Computed values

tetragonal LaMgIn₅ intermetallic [P4/mmm] / r2SCAN / field gradient Vzz (La): -3.49 ×10²¹ V/m² / field gradient's asymmetry (La): 0.00 / quadrupole coupling size (La): 17.4 MHz / highest NQR line (La): 3.73 MHz / field gradient Vzz (Mg): -0.38 ×10²¹ V/m² / field gradient's asymmetry (Mg): 0.00